DFT results

PBEsol run on AlB2N3 (Imm2) finished: theoretical E_gap = 2.88 eV